Crystal & Space group & Case & Functional & Result \\
\hline
K(H3PO4)(H2PO4) & P21/c & - & r²SCAN shifted to the HSE06 gap & refractive index at long wavelengths 1.49; electronic permittivity 2.22; refractive index at 589 nm 1.50; birefringence at long wavelengths 0.035; birefringence at 589 nm 0.036; Abbe number 89 \\
monoclinic Sr₃Ce₂HfN₆ & C2/m, no. 12 & - & r²SCAN shifted to the HSE06 gap & refractive index at 589 nm (perpendicular to the ab plane) 3.21; refractive index at 589 nm (along b) 3.50; refractive index at 589 nm (along a) 3.54 \\
tetragonal Ti₂Co₂Ir₂GaAl & P4̄m2, no. 115 & - & r²SCAN & log moment slope with log volume 1.18; hydrostatic bulk modulus 209 GPa \\
ScAuGa & Pnma & - & r²SCAN & colour CIELAB (L*) 74; colour CIELAB (a*) -1; colour CIELAB (b*) 4; colour CIELAB (C*) 4 \\
cubic CaB₁₂ & Fm3̄m, no. 225 & - & r²SCAN & interband ε2 (0.5 eV) 0.18; interband ε2 (0.75 eV) 2.4; interband ε2 (1 eV) 4.7; interband ε2 (1.25 eV) 19; interband ε2 (1.5 eV) 18; interband ε2 (2 eV) 11 \\
cubic LiNiZnGa & F4̄3m, no. 216 & - & r²SCAN & interband ε2 (3 eV) 16; interband ε2 (5 eV) 6.7 \\
monoclinic C₆H₈Cl₂N₄ & C2/c, no. 15 & - & r²SCAN+rVV10 shifted to the HSE06 gap & onset of direct absorption at 1 per μm 4.80 eV; theoretical onset above band gap 0.15 eV; onset of direct absorption at 10 per μm 5.31 eV; direct absorption at 589 nm 0.00 per μm; efficiency of an ideal solar cell 0.5 μm thick by direct absorption 0.0 % \\
monoclinic C₆H₈N₂O₄ & P2₁/c, no. 14 & - & HSE & theoretical least direct gap 4.74 eV; theoretical band gap with spin-orbit coupling 4.59 eV \\
Au4SnBi2Sb & I4/mmm & 119Sn Mössbauer spectrum & r²SCAN+rVV10 & isomer shift against CaSnO3 or SnO2 (Sn) 2.51 mm/s; quadrupole splitting (Sn) 0.32 mm/s; field gradient Vzz (Sn) -3.91 ×10²¹ V/m²; field gradient's asymmetry (Sn) 0.00 \\
triclinic BaMn₂AsN₂ & P1̄, no. 2 & - & r²SCAN & electrons per atom (filled shells, Ba 5p) 6.0; band centre from the Fermi level (filled shells, Ba 5p) -13.25 eV; electrons per atom (filled shells, Mn 3d) 5.5; band centre from the Fermi level (filled shells, Mn 3d) -2.99 eV; electrons per atom (filled shells, As 4s) 1.7; band centre from the Fermi level (filled shells, As 4s) -11.26 eV \\
tetragonal Y₃Co₄B₄C₃ & I4/mmm, no. 139 & - & r²SCAN & largest spin moment within a sphere 1.10 μB \\
monoclinic CeAg₃Br₂Cl₆ & C2/m, no. 12 & - & r²SCAN+rVV10 & electrons per atom (filled shells, Ag 4d) 9.8; band centre from the Fermi level (filled shells, Ag 4d) -2.71 eV; electrons per atom (filled shells, Ce 5d) 1.9; electrons per atom (filled shells, Ce 4f) 1.0; band centre from the Fermi level (filled shells, Ce 4f) -1.80 eV; electrons per atom (filled shells, Br 4p) 5.4 \\
tetragonal Y₄MgCu₅ & P4/mmm, no. 123 & - & r²SCAN & resistivity times mean free path along worst axis 16.8 ×10⁻¹⁶ Ω m² \\
SrCu3Si & P4/nmm & - & r²SCAN & states at the Fermi level per eV per atom of its element (Sr 4d) 0.83; states at the Fermi level per eV per atom of its element (Cu 3d) 0.067; states at the Fermi level per eV per atom of its element (Si 3p) 0.30 \\
monoclinic SrAu₂Al₃ & C2/m, no. 12 & - & r²SCAN & electrons per atom (filled shells, Au 5d) 9.6; band centre from the Fermi level (filled shells, Au 5d) -5.69 eV; electrons per atom (filled shells, Al 3p) 2.4; band centre from the Fermi level (filled shells, Al 3p) -3.46 eV \\
alpha-Eu₂Mo₃O₁₂ & - & - & r²SCAN & electron mass (at 3° from the normal to the bc plane) 21 m_e; electron mass (at 3° from c) 35 m_e \\